Relaxed structures from a DFT study of the gas-phase ligand exchange Ta(CH3)Cl4 + Al(CH3)3 → Ta(CH3)2Cl3 + Al(CH3)2Cl

They can include metastable forms and fragments. Learned potentials proposed many of the starting structures.

The products' complex (1 Al, 4 C, 4 Cl, 12 H and 1 Ta atoms, singlet), relaxed in ωB97X-D3(BJ):
22
pbc="F F F"
Ta -0.241 0.097 1.466
C -0.649 -0.9 3.304
H 0.23 -0.961 3.962
H -1.503 -0.468 3.847
H -0.923 -1.932 3.008
Cl -0.631 -1.605 -0.367
Cl 0.338 1.489 -0.765
Cl -2.478 0.596 1.238
Cl 1.919 -0.705 1.522
Al 0.156 -0.294 -2.118
C 1.925 -0.967 -2.546
H 2.453 -0.295 -3.245
H 1.878 -1.961 -3.022
H 2.548 -1.059 -1.641
C -1.351 -0.055 -3.317
H -2.247 0.285 -2.77
H -1.612 -0.994 -3.834
H -1.134 0.696 -4.095
C 0.27 2.018 2.213
H 1.314 2.29 2.005
H 0.137 1.916 3.307
H -0.399 2.81 1.848

An intermediate (1 Al, 4 C, 4 Cl, 12 H and 1 Ta atoms, singlet), relaxed in ωB97X-D3(BJ):
22
pbc="F F F"
Ta -1.188 0.436 1.219
C -1.892 -0.841 2.796
H -1.669 -0.368 3.765
H -2.982 -0.958 2.702
H -1.437 -1.845 2.792
Cl -2.632 -0.547 -0.287
Cl -0.531 2.231 -0.591
Cl 0.707 0.961 2.423
Cl -2.536 2.147 1.925
Al 0.778 0.558 -1.267
C 2.635 1.018 -0.912
H 3.314 0.168 -1.102
H 2.962 1.843 -1.567
H 2.79 1.345 0.129
C 0.116 -0.125 -2.965
H -0.961 -0.356 -2.928
H 0.265 0.619 -3.766
H 0.646 -1.042 -3.276
C 0.309 -0.998 0.17
H 0.056 -1.649 -0.682
H 1.387 -1.052 0.39
H -0.137 -1.545 1.03

The reactants' complex (1 Al, 4 C, 4 Cl, 12 H and 1 Ta atoms, singlet), relaxed in ωB97X-D3(BJ):
22
pbc="F F F"
Ta -1.822 0.4 2.063
C -2.335 -0.725 0.343
H -1.712 -0.515 -0.535
H -2.309 -1.8 0.579
H -3.385 -0.452 0.125
Cl -3.351 -0.871 3.21
Cl -0.345 1.651 0.688
Cl -0.097 -0.292 3.355
Cl -3.019 2.303 2.393
Al 1.24 0.159 -0.775
C 0.144 0.201 -2.41
H -0.368 1.169 -2.55
H -0.616 -0.595 -2.483
H 0.81 0.077 -3.284
C 2.748 1.403 -0.632
H 3.072 1.55 0.412
H 2.517 2.396 -1.054
H 3.623 1.017 -1.186
C 1.277 -1.496 0.288
H 1.797 -1.379 1.252
H 0.291 -1.948 0.489
H 1.843 -2.253 -0.287
